First-principles data

Q: What does PBE0-D3(BJ) give for the gas-phase reaction SeH(OiPr) → SeH + OiPr (remark: not checked against measurements)?
A: The bond dissociation enthalpy at 298 K is 209.3 kJ/mol and the reaction entropy at 298 K and 1 bar is 151 J/(mol K).

Task: estimate the CCSD(T)//PBE0-D3(BJ) result for the gas-phase reaction Fe(cod)(CO)3 → Fe(cod)(CO)2 + CO (cod: 1,5-cyclooctadiene).
Answer: bond dissociation enthalpy at 298 K 145.1 kJ/mol

Q: What does PBE0-D3(BJ) give for the gas-phase reaction La(iBu)Cl2 → LaCl2 + iBu (remark: not checked against measurements)?
A: The bond dissociation enthalpy at 298 K is 272.0 kJ/mol and the reaction entropy at 298 K and 1 bar is 179 J/(mol K).

Task: estimate the CCSD(T)//PBE0-D3(BJ) result for the gas-phase reaction SnCl2(NH2)2 → SnCl2(NH2) + NH2 (remark: not checked against measurements).
Answer: bond dissociation enthalpy at 298 K 303.7 kJ/mol

Q: What does ωB97M(2)//PBE0-D3(BJ) give for the gas-phase reaction VO(NH2)3 → VO(NH2)2 + NH2 (remark: not checked against measurements)?
A: The bond dissociation enthalpy at 298 K is 324.5 kJ/mol.

Task: estimate the ωB97M(2)//PBE0-D3(BJ) result for the gas-phase reaction GeH3(SiH3) → GeH2(SiH3) + H.
Answer: bond dissociation enthalpy at 298 K 344.9 kJ/mol

Task: estimate the PBE0-D3(BJ) result for the gas-phase reaction AlEt3(NH2Me) → AlEt3 + MeNH2 (remark: this method missed its lab check).
Answer: bond dissociation enthalpy at 298 K 113.9 kJ/mol and reaction entropy at 298 K and 1 bar 168 J/(mol K)

Q: What does ωB97M-V//PBE0-D3(BJ) give for the gas-phase reaction Zn(NH2)(NMe2) → Zn(NMe2) + NH2 (remark: not checked against measurements)?
A: The bond dissociation enthalpy at 298 K is 357.4 kJ/mol, the Gibbs energy of reaction at 298 K and 1 bar is 312 kJ/mol, the Gibbs energy of reaction at 500 K and 1 bar is 279 kJ/mol and the Gibbs energy of reaction at 700 K and 1 bar is 248 kJ/mol.

Q: What does ωB97M-V//PBE0-D3(BJ) give for the gas-phase reaction Hf(allyl)(NMe2)3 → Hf(NMe2)3 + allyl (remark: not checked against measurements)?
A: The bond dissociation enthalpy at 298 K is 292.5 kJ/mol, the Gibbs energy of reaction at 298 K and 1 bar is 238 kJ/mol, the Gibbs energy of reaction at 500 K and 1 bar is 201 kJ/mol and the Gibbs energy of reaction at 700 K and 1 bar is 164 kJ/mol.

Q: What does CCSD(T)//PBE0-D3(BJ) give for the gas-phase reaction Mg(vinyl)2 → Mg(vinyl) + vinyl (remark: not checked against measurements)?
A: The bond dissociation enthalpy at 298 K is 301.1 kJ/mol.

Q: What does CCSD(T)//PBE0-D3(BJ) give for the gas-phase reaction NiCl2(C2H4) → NiCl2 + C2H4 (remark: the program warned about an electronic state)?
A: The bond dissociation enthalpy at 298 K is 77.0 kJ/mol.

Task: estimate the ωB97M(2)//PBE0-D3(BJ) result for the gas-phase reaction Hf(NMe2)2(OH)2 → Hf(NMe2)2(OH) + OH (remark: not checked against measurements).
Answer: bond dissociation enthalpy at 298 K 547.5 kJ/mol

Task: estimate the r²SCAN-D4//PBE0-D3(BJ) result for the gas-phase reaction SnMe2Cl2 → SnMe2Cl + Cl.
Answer: bond dissociation enthalpy at 298 K 389.7 kJ/mol

Task: estimate the r²SCAN-D4//PBE0-D3(BJ) result for the gas-phase reaction MnCp(CO)2(thf) → MnCp(CO)(thf) + CO (thf: tetrahydrofuran) (remark: this method missed its lab check; a ground state's spin is unsure).
Answer: bond dissociation enthalpy at 298 K 224.8 kJ/mol

Q: What does ωB97M(2)//PBE0-D3(BJ) give for the gas-phase reaction SbMe2(OEt) → SbMe2 + OEt (remark: not checked against measurements)?
A: The bond dissociation enthalpy at 298 K is 298.1 kJ/mol.

Q: What does CCSD(T)//PBE0-D3(BJ) give for the gas-phase reaction SnCl3(OH) → SnCl3 + OH (remark: not checked against measurements)?
A: The bond dissociation enthalpy at 298 K is 359.9 kJ/mol.